alpha-Si3N4 in P31c, No. 159, interstitial As atom (As_{i}); DD-RSH-CAM (remark: a lower state may be missing; this method missed its lab check); transition level above valence band (0/-1): 4.11 eV; transition level below conduction band (0/-1): 3.14 eV